DFT results

With HSE, we obtain for an Ag-on-Ca antisite (Ag_{Ca}) in orthorhombic Ca2AgBiS4 (Fmm2, orthorhombic) (remark: further charges may be stable) a (0/-) defect level above the top of the valence band of 0.00 eV and a (0/-) defect level below the bottom of the conduction band of 1.31 eV.
Calculations on a vacancy on the O sublattice (V_{O}) in kyanite (Al2SiO5) (Wyckoff 2i, at 0.44 0.72 0.94 in direct coordinates) with HSE (remark: further charges may be stable) yield an emission bandwidth at 300 K for electron capture by a center of charge +1 of 0.91 eV.
Calculations on cubic Tb3Cu3Sb4(211) (I-43d, cubic) (terminated by Cu over Sb) with r²SCAN yield an E_vac − EF of 4.72 eV.
With r²SCAN, we obtain for Ca on Ga's site next to a vacancy of O in β-Ga2O3 (C2/m) a binding energy (positive = bound) for Ca_{Ga}^+ + V_{O}^2+ -> (Ca_{Ga}–V_{O})^3+ of 0.93 eV, a binding energy (positive = bound) for Ca_{Ga}^0 + V_{O}^2+ -> (Ca_{Ga}–V_{O})^2+ of 0.71 eV, a binding energy (positive = bound) for Ca_{Ga}^- + V_{O}^2+ -> (Ca_{Ga}–V_{O})^+ of 1.14 eV and a binding energy (positive = bound) for Ca_{Ga}^- + V_{O}^0 -> (Ca_{Ga}–V_{O})^- of 0.53 eV.